DFT results

Cu(100) (Fm-3m) with a Ca(OH)2(0001) (P-3m1) overlayer was studied in r2SCAN+rVV10 (remark: this method missed its lab check), where its optical dielectric constant of the film along the surface normal equals 2.49.

Within r2SCAN meta-GGA, WY on an a-HfO2 substrate (remark: a learned potential made the glass; this method failed a lab check: effective work function on HfO₂) is found to have an effective work function of 3.368 eV.